Within r2SCAN, sodium copper tantalum oxide (NaCu<sub>6</sub>Ta<sub>8</sub>O<sub>24</sub>) [Pm-3] is found to have an enthalpy of formation of -2.41 eV per atom.

Mn2TaSi [Fm-3m] was studied in r2SCAN+rVV10, where its calculated density equals 10.76 g/cm^3, its decomposition energy (negative if stable) equals 151 meV per atom, its cohesive energy of the solid equals 5.32 eV per atom and its electronic density of states at the Fermi level N(E<sub>F</sub>) equals 0.66 per eV per atom.

ThTe<sub>2</sub> (thorium ditelluride) [Pnma] was studied in r2SCAN, where its shear elastic modulus equals 20 GPa and its E equals 52 GPa.

strontium lanthanum aluminum oxide (Sr<sub>2</sub>LaAlO<sub>5</sub>) [Fmmm] was studied in an estimate of Ce³⁺'s light (r2SCAN+U ΔSCF and a learned potential's force constants), where its Ce(III) luminescence Stokes shift (est.) equals 0.47 eV and its estimated bandwidth of each component of the Ce³⁺ emission doublet at 300 K equals 281 meV.